First-principles data

* HgCrF6 in #148, Zn atom occupying a Hg lattice site, substituted fraction x = 1/4: DFT-r2SCAN total spin moment ms of the cell 8 Bohr magnetons, maximum spin magnetic moment on a single atom 1.724 Bohr magnetons
* K2HN3C3O3 in #63, neutral H interstitial, 24-atom simulation cell: TASK total spin moment ms of the cell 1 Bohr magnetons, maximum spin magnetic moment on a single atom 0.343 Bohr magnetons
* RbLaTl2Br6 in #146, Se atom occupying a Br lattice site (2-fold site), 16.7% Se-doped: SCAN+rVV10 total spin moment ms of the cell 1 Bohr magnetons, maximum spin magnetic moment on a single atom 0.345 Bohr magnetons
* CaGe2O5 in #55, B atom occupying a Ge lattice site (5-fold site), substituted fraction x = 1/8: DFT-PBEsol total spin moment ms of the cell 1 Bohr magnetons, maximum spin magnetic moment on a single atom 0.425 Bohr magnetons
* SbFeO2F2 in #15, Ti atom occupying a Sb lattice site, substituted fraction x = 1/6: DFT-PBEsol (remark: doubtful) total spin moment ms of the cell 0.017 Bohr magnetons, maximum spin magnetic moment on a single atom 3.818 Bohr magnetons
* LiMnPO5 in #2, neutral Mn-site vacancy (site 2 of 2), 32-atom simulation cell: MS2 (remark: doubtful: the moment doesn't fit the electron count, so bands are partly filled on this k-mesh) total spin moment ms of the cell 0.527 Bohr magnetons, maximum spin magnetic moment on a single atom 2.317 Bohr magnetons
* ordered Ba0.5Sr0.5SeO3 in #148, Sb atom occupying a Se lattice site, substituted fraction x = 1/8: GAM total spin moment ms of the cell 1 Bohr magnetons, maximum spin magnetic moment on a single atom 0.201 Bohr magnetons
* NiCu3 in I4/mmm, Co substituting for Ni, 1 in 8: DFT-r2SCAN (remark: doubtful) total spin moment ms of the cell 1.77 Bohr magnetons
* fergusonite yttrium niobate in #15, Ru atom occupying a Nb lattice site, substituted fraction x = 1/4: DFT-r2SCAN total spin moment ms of the cell 0.998 Bohr magnetons, maximum spin magnetic moment on a single atom 0.662 Bohr magnetons
* Zr2TiGeO8 in #35, neutral Zr-site vacancy (site 2 of 2), 24-atom simulation cell: DFT-PBEsol total spin moment ms of the cell 4 Bohr magnetons, maximum spin magnetic moment on a single atom 0.827 Bohr magnetons
* chalcopyrite AgGaSe2 in I-42d, Ir substituting for Ag, 1 in 8: DFT-PBEsol (remark: doubtful: the moment doesn't fit the electron count, so bands are partly filled on this k-mesh) total spin moment ms of the cell 1.111 Bohr magnetons, maximum spin magnetic moment on a single atom 0.496 Bohr magnetons
* AlNbO4 in P2/c, Mg substituting for Al, 1 in 8: DFT-r2SCAN total spin moment ms of the cell 0.999 Bohr magnetons, maximum spin magnetic moment on a single atom 0.062 Bohr magnetons
* CsLiMgS2 in C2/m, P substituting for S (5-fold site), 1 in 12: r2SCAN+rVV10 total spin moment ms of the cell 1 Bohr magnetons, maximum spin magnetic moment on a single atom 0.502 Bohr magnetons
* LiLa2FeO6 in #148, S atom occupying an O lattice site, substituted fraction x = 1/24: r2SCAN+rVV10 (remark: not the ground state) total spin moment ms of the cell 12 Bohr magnetons, maximum spin magnetic moment on a single atom 2.472 Bohr magnetons
* Pt5Pd2Zn in #55, Mn atom occupying a Pt lattice site (site 3 of 3), 5% Mn-doped: DFT-r2SCAN (remark: doubtful) total spin moment ms of the cell 6.099 Bohr magnetons
* CsClF6 in #166, S atom occupying a Cl lattice site, substituted fraction x = 1/4: DFT-PBEsol total spin moment ms of the cell 1 Bohr magnetons, maximum spin magnetic moment on a single atom 0.099 Bohr magnetons
* tetragonal strontium titanium oxide, Bi atom occupying a Ti lattice site, substituted fraction x = 1/8: DFT-HSE06 (remark: doubtful) total spin moment ms of the cell 0.500 Bohr magnetons, maximum spin magnetic moment on a single atom 0.095 Bohr magnetons
* SnTeS4 in #31, In atom occupying a Te lattice site, substituted fraction x = 1/4: r2SCAN+D3(BJ)-ATM (remark: doubtful: the moment doesn't fit the electron count, so bands are partly filled on this k-mesh) total spin moment ms of the cell 0.504 Bohr magnetons, maximum spin magnetic moment on a single atom 0.059 Bohr magnetons
* TlTaF6 in #225, Hf atom occupying a Ta lattice site, substituted fraction x = 1/4: DFT-PBEsol (remark: doubtful) total spin moment ms of the cell 1 Bohr magnetons, maximum spin magnetic moment on a single atom 0.118 Bohr magnetons
* HMnOCl in #36, neutral Mn on the Cl site, 32-atom simulation cell: DFT-PBEsol total spin moment ms of the cell 4 Bohr magnetons, maximum spin magnetic moment on a single atom 4.209 Bohr magnetons
* alpha-molybdic oxide, Li atom occupying a Mo lattice site, 25% Li-doped: SCAN+rVV10 total spin moment ms of the cell 3 Bohr magnetons, maximum spin magnetic moment on a single atom 0.868 Bohr magnetons
* USiS in #129, neutral S-site vacancy, 24-atom simulation cell: HISS total spin moment ms of the cell 17.88 Bohr magnetons, maximum spin magnetic moment on a single atom 1.910 Bohr magnetons
* K5F4Cl in R-3m, neutral Cl vacancy, 40-atom cell: DFT-PBEsol total spin moment ms of the cell 0.925 Bohr magnetons, maximum spin magnetic moment on a single atom 0.016 Bohr magnetons
* Sn2F3Cl in #198, S atom occupying a Cl lattice site, substituted fraction x = 1/4: DFT-r2SCAN total spin moment ms of the cell 1 Bohr magnetons, maximum spin magnetic moment on a single atom 0.462 Bohr magnetons